AM05 run on Ge2BiTaO6 [Amm2] finished: calculated band gap = 2.03 eV
HSE06@PBE run on InAl2Sb3 [P3m1], uniaxially strained by -0.5% along [0001] finished: calculated band gap = 1.41 eV
PBE run on CoNiAl2 [Cmcm] finished: density of states within about 0.2 eV of the Fermi level = 0.670 states/eV per atom, spin polarisation near the Fermi level = -11.95 %, largest spin moment on one atom = 0.319 μB
PBEsol run on PtPdSi [Amm2] finished: formation energy = -0.74 eV per atom
r2SCAN+SOC run on TaCuAl [Amm2], at 6 GPa finished: density of states within about 0.4 eV of the Fermi level = 0.512 states/eV per atom
PBEsol run on Pt4Pd [C2/m], +1% biaxial strain in the (001) plane, other dimensions held finished: density of states within about 0.2 eV of the Fermi level = 1.861 states/eV per atom, energy relative to the unstrained cell = 5.394 meV/atom, mean in-plane stress, positive in tension = 5.468 GPa
PBEsol run on KNaFeF4 [I4mm], uniaxially strained by -1% along [001] finished: lattice constant a = 4.143 Å, lattice constant c = 11.97 Å, density = 3.133 g/cm³, mean distance to the nearest neighbour = 2.107 Å, shortest distance from K to its first shell of neighbours = 2.410 Å, longest distance from K to its first shell of neighbours = 2.950 Å
rev-vdW-DF2 run on Sn5Cu3O8 [P4mm], -0.75% biaxial strain in the (001) plane finished: lattice constant a = 3.806 Å, lattice constant c = 18.11 Å, density = 5.774 g/cm³, mean distance to the nearest neighbour = 2.110 Å, shortest distance from O to its first shell of neighbours = 1.940 Å, longest distance from O to its first shell of neighbours = 2.253 Å
r²SCAN run on FeCl3, sheet (remark: not the ground state) finished: ionization energy = 7.88 eV
AM05 run on Ba2YCu3O8 [P4/mmm] finished: density of states within about 0.4 eV of the Fermi level = 0.566 states/eV per atom
SevenNet-l3i5 (machine-learned potential) run on Ta2Nb3N5 [C2/m] finished: shear modulus (Hill average) = 79.17 GPa, Young's modulus (Hill average) = 216.8 GPa, Poisson's ratio (Hill average) = 0.369, longitudinal speed of sound in a polycrystal = 5.973 km/s, transverse speed of sound in a polycrystal = 2.719 km/s, elastic Debye temperature = 410.1 K
MACE-MPA-0+D3(BJ) (machine-learned potential) run on MgGaInO4 [Imma] finished: shear modulus (Hill average) = 67.62 GPa, Young's modulus (Hill average) = 176.8 GPa
PBEsol run on ordered Cd0.5Zn0.5SnO3 [R3] finished: electron effective mass = 0.17 electron masses
MACE-MPA-0 (machine-learned potential) run on TiSn3O8 [Pmmm] finished: formation energy = -1.91 eV per atom
PET-OMAD-S (machine-learned potential) run on Cd4Ca4As3PCl4 [P-6m2] finished: volume = 27.4 Å³ per atom
PBE0@PBE run on ordered Hf0.5Zr0.5SiO4 [I-4m2] finished: calculated band gap = 7.58 eV
PBE run on Ta3NbO10 [Pm], +1.6% biaxial strain in the (001) plane finished: calculated smallest direct gap = 2.771 eV
PBE+D3(BJ) run on AlB2As3 [P-3m1], at 1 GPa finished: calculated band gap = 0.00 eV
PBEsol run on PbSn4Te5 [I4/mmm], biaxially strained by +3% in the (100) plane finished: volume = 32.9 Å³ per atom
PBE run on AsSbS3, ultrathin sheet (remark: doubtful) finished: electron affinity = 5.19 eV
LDA+U run on MgMnTe2 [P3m1] (remark: not the ground state) finished: magnetic moment = 1.25 μB per atom
PBE run on ordered Hf0.75Ti0.25W2 [R3m] finished: lattice constant a = 5.362 Å, lattice constant c = 26.28 Å, density = 15.64 g/cm³, mean distance to the nearest neighbour = 2.827 Å, shortest distance from W to its first shell of neighbours = 2.670 Å, longest distance from W to its first shell of neighbours = 2.692 Å
r²SCAN run on Cd2TiMnO6 [P4/mmm] finished: magnetic moment = 0.31 μB per atom
PBE+U run on GdCu5In [Pnma] finished: magnetic moment = 1.05 μB per atom